Formula; Symmetry; Case; Method; Remark; Result
baddeleyite-type hafnia; -; Hf_i, spin magnetic moments of 1 and 0 μB in charge states +3 and +2, respectively; DD-r²SCAN; such barriers missed their lab check, and real ones can be far lower; "classical activation energy for electron capture at charge +3, from the CC diagram 0.87 eV; ΔE_b for e⁻ capture (Marcus), initial charge state +3 0.43 eV"
GaN (gallium(III) nitride); -; K_Ga, spin magnetic moments of 1 and 0 μB in charge states -1 and -2, respectively; DD-r²SCAN; "from an extrapolated curve; such barriers missed their lab check, and real ones can be far lower"; classical barrier for hole capture at charge state -2 (configuration-coordinate diagram) 0.72 eV
Si (silicon); -; Au_Si-Sb_Si complex, spin magnetic moments of 1 and 2 μB in charge states +1 and 0, respectively; DD-r²SCAN; "the spin is unsure; from an extrapolated curve; such barriers missed their lab check, and real ones can be far lower"; "classical activation energy for electron capture at charge +1, from the CC diagram 1.52 eV; classical barrier for hole capture at charge state 0 (configuration-coordinate diagram) 0.09 eV"
4H-SiC; P63mc; interstitial Mo, net spin 3 μB at charge +3 and 2 μB at charge +2; HISS; "the spin is unsure; such barriers missed their lab check, and real ones can be far lower"; "classical barrier for hole capture at charge state +2 (configuration-coordinate diagram) 0.04 eV; ΔE_b for h⁺ capture (Marcus), initial charge state +2 0.04 eV"
α-quartz SiO2; P3221; Cu on Si's site, net spin 3 μB at charge 0 and 2 μB at charge -1; HISS; "from an extrapolated curve; such barriers missed their lab check, and real ones can be far lower"; classical barrier for hole capture at charge state -1 (configuration-coordinate diagram) 0.57 eV
InGaZnO4 (IGZO); P2/m; Hg_Ga, ordered-cation model, N↑ − N↓ equivalent to 1 μB at q = 0 and 0 μB at q = -1; r2SCAN; such barriers missed their lab check, and real ones can be far lower; classical activation energy for electron capture at charge 0, from the CC diagram 0.10 eV
AlN (aluminum nitride); -; Sn_Al, spin magnetic moments of 1 and 0 μB in charge states 0 and -1, respectively; HSE06; "one charge is never the lowest (negative U); one vibration describes it poorly; such barriers missed their lab check, and real ones can be far lower"; "classical activation energy for electron capture at charge 0, from the CC diagram 0.00 eV; ΔE_b for e⁻ capture (Marcus), initial charge state 0 0.00 eV; ΔE_b for h⁺ capture (Marcus), initial charge state -1 1.73 eV"
β-silicon nitride; -; Mn_Si, spin magnetic moments of 4 and 5 μB in charge states -1 and -2, respectively; HSE06; such barriers missed their lab check, and real ones can be far lower; "classical activation energy for electron capture at charge -1, from the CC diagram 1.38 eV; ΔE_b for e⁻ capture (Marcus), initial charge state -1 1.32 eV; ΔE_b for h⁺ capture (Marcus), initial charge state -2 1.31 eV"